Calculated properties

DFT-PBEsol run on cubic BaF2, -1.6% equibiaxial strain in (110) finished: softest optical mode frequency at q = 0 (negative if unstable) = 184.2 cm^-1, average lattice thermal conductivity at room temperature = 7.736 W/mK, directionally averaged lattice thermal conductivity at room temperature without isotope scattering = 7.758 W/mK; vs expt.: unstrained BaF2 (Fm-3m): thermal conductivity = 0.109 W/(cm K), or 10.9 W/(m K) (single crystal, 305 K)
MS1 run on Ta2V2WCr (P4mm) finished: V/N = 14.8 Å³ per atom
PET-MAD-S 1.6+D3(BJ) (machine-learned potential) run on InSe (C2/m), +0.75% equibiaxial strain in (100) (remark: doubtful: it relaxed to a cell whose proportions differ from the given one's by over 8%) finished: ΔE vs. the undeformed cell = 0.454 meV atom⁻¹, mean in-plane stress (negative in compression) = 0.372 GPa
r²SCAN+D3(BJ)-ATM run on Li3Ti3Ir3SnSi2 (Imm2) finished: max. Γ phonon freq. (computed cell) = 493.2 cm^-1, mixing energy relative to LiTiIrSn and LiTiIrSi in the F-43m structure = 12.95 meV atom⁻¹
DFT-r2SCAN run on ordered Zn1.5Cd0.5OS (C2), +3% equibiaxial strain in (001) (remark: doubtful) finished: static relative permittivity = 10.6
r²SCAN+D3(BJ)-ATM run on Sc2SeS2 (Pm) finished: directionally averaged hole effective mass (harmonic mean) = 0.420 mₑ, max. Γ phonon freq. (computed cell) = 371.0 cm^-1, mixing energy relative to Sc2Se3 and Sc2S3 in the P21/m structure = 5.379 meV atom⁻¹
DFT-HSE06 run on ZrIr2Zn (P4/mmm) finished: bulk modulus = 221 GPa
DFT-PBEsol run on Hf3Rh (Fm-3m) (remark: doubtful: two programs disagree under PBEsol) finished: room-temperature resistivity = 35.6 μΩ·cm